We ran HSE06+D3(BJ) on Sb12P2Se14Te7 [P1, triclinic] (near pair) and found that its calculated largest energy gap near the Fermi level is 0.445 eV and its calculated energy gap between occupied and unoccupied states is 0.445 eV.